DFT results

According to transition-state theory on r2SCAN+rVV10, the reaction O-H* + SiMe3(OEt) → O-SiMe3* + EtOH (first ligand exchange) on SiO2(101) surface (α-cristobalite) bearing 4.9 OH/nm² as single silanols (lateral cell area of 1.63 nm²) (remark: this method missed its lab check on barriers) has a log₁₀ of the first-order rate constant for reaction from the adsorbed state, in s⁻¹, at 100 °C of -6.1, a log₁₀ of the first-order rate constant for reaction from the adsorbed state, in s⁻¹, at 200 °C of -2.4, a log₁₀ of the first-order rate constant for reaction from the adsorbed state, in s⁻¹, at 300 °C of 0.0 and a log₁₀ of the first-order rate constant for reaction from the adsorbed state, in s⁻¹, at 400 °C of 1.6.

At the LAK on r2SCAN geometries level, an In atom (bonded to 6 O; 3.97 Å from the defect) at an O vacancy holding one H (charge +1; as H on metal; the missing O was bonded to 1 In and 3 Zn; nearest metals Zn at 2.0 Å, In at 2.1 Å, Zn at 2.4 Å, Zn at 2.5 Å and Zn at 3.4 Å) in a-In–Ga–Zn–O with cation ratio In:Ga:Zn = 3:1:2 (remark: such values missed their lab check, which had only other elements; a learned potential made the glass) shows a ¹¹⁵In quadrupolar coupling constant C_Q of -175 MHz.

According to HSE06-D3(BJ)//r2SCAN+rVV10, the reaction Zr* + 4 F* + 2 Al(CH3)3(g) → Zr vacancy + ZrF2(CH3)2(g) + 2 AlF(CH3)2(g) at a top Zr atom (originally bonded to 6 F) on β-ZrF4(-111) (1.80 nm² cell) (remark: r2SCAN+rVV10 missed its lab check on which materials etch) has a total reaction energy per atom removed of 2.96 eV.

According to rev-vdW-DF2, the band of the antisymmetric Mo-O stretch of O bonded to Mo and Zr (2 modes per cell) at the reacting site after the step O-H* + MoO2Cl2 → O-MoO2Cl* + HCl on hydroxylated m-ZrO2(-111) surface at a bridging OH coverage of 4.5 nm⁻² (A_cell = 1.3 nm²) (remark: not checked against measurements; the product may have lower forms) has an IR band intensity per simulation cell (electric field along the surface normal) of 35 km/mol.

At the r2SCAN with HSE06 band edges level, As on Sc's site in ScAl7N8 (space group Cm) (an ordered alloy, in the growth that favours it most, with chemical potentials relative to the elements of 0 eV for As and -3.33 eV for Sc) (remark: the host itself is unstable; the chemical potentials are unsure; not checked against measurements) shows a formation energy in the +2 charge state with the Fermi level at the valence band maximum of -4.02 eV, a formation energy in the +1 charge state with the Fermi level at the valence band maximum of -0.21 eV, a formation energy in the 0 charge state with the Fermi level at the valence band maximum of 3.03 eV, a formation energy in the -1 charge state with the Fermi level at the valence band maximum of 7.86 eV, a formation energy in the -2 charge state with the Fermi level at the valence band maximum of 12.66 eV and an energy of defect formation with the Fermi level at the gap centre of 1.33 eV.

At the r2SCAN+rVV10 level, P_S in free-standing monolayer 1T-ZrS2 (remark: one charge is never the lowest in HSE06 (negative U); such values missed their lab check) shows a donor level (+1/0) above Ev of 0.60 eV, a donor level (+1/0) below Ec of 0.93 eV, a (+1/0) transition level referenced to vacuum of -6.20 eV, an acceptor level (0/-1) above Ev of 0.46 eV, an acceptor level (0/-1) below Ec of 1.07 eV and a (0/-1) transition level referenced to vacuum of -6.34 eV.

At the HSE06 level, Si migration by the interstitial mechanism in zinc-blende InP (space group F-43m) (path: the lowest for long-range travel, charge +2) (remark: a rival form or path lies close; the same calculation in r2SCAN missed its lab check) shows a lowest eigenvalue of the saddle-point elastic dipole tensor relative to the orientation-averaged ground state (positive for lattice expansion) of -3.4 eV, a second-largest eigenvalue of the migration dipole tensor P_sad − ⟨Pgs⟩, ground state averaged over its orientations, positive sign for dilation of 3.5 eV and a maximum eigenvalue of the elastic dipole difference P_saddle − ⟨Pgs⟩, with ⟨ ⟩ the average over orientations (positive = expansive) of 11.9 eV.

At the r2SCAN+rVV10 level, a surface Cu atom (bonded to 9 Cu, and to 3 O and Ru of the adsorbate; 0.2 Å below the adsorbate-free surface's top heavy atom) beside intact adsorbed RuO4 on uncovered (111) face of copper (adsorption density 1.14 nm⁻²) shows a minimum Cu–Cu bond length of 2.38 Å, a Cu-Cu bond length (max) of 2.60 Å, a minimum Cu–O bond distance to the adsorbed species of 2.21 Å, a longest Cu–O bond length to the adsorbate of 2.23 Å and a Cu–Ru(ads) bond length of 2.66 Å.